amorphous InGaZnO₄, O atom (bonded to 1 In, 1 Ga and 1 Zn; 2.69 Å from the defect) at interstitial H (charge +1; as a hydroxyl; nearest metals Ga at 2.5 Å, Zn at 2.6 Å, Zn at 2.7 Å, In at 2.7 Å and Zn at 3.1 Å) by DFT (r2SCAN) (remark: such values missed their lab check; a learned potential made the glass) => ¹⁷O quadrupolar coupling constant C_Q 5.17 MHz, EFG asymmetry parameter η 0.44